Calculated properties

transition-state theory on r²SCAN+rVV10 (no better than guessing on published processes) run on bare W(110) versus amorphous Ta2O5 with 4.7 OH per nm², initial uptake of tetrakis(dimethylamido)hafnium with no inhibitor, precursor at 10 Pa (remark: this method missed its lab check on sticking probabilities; first steps on ideal surfaces, not a film's selectivity; one patch of a glass that a learned potential made; the slab has a lower form; this approach missed its lab check on selectivity; uptake on Ta2O5 may be too high; uptake on W(110) may be too high) finished: log10 of the W(110)/Ta2O5 uptake rate ratio at 150 °C = 0.0, log10 of the W(110)/Ta2O5 uptake rate ratio at 250 °C = 0.0, log10 of the W(110)/Ta2O5 uptake rate ratio at 350 °C = 0.0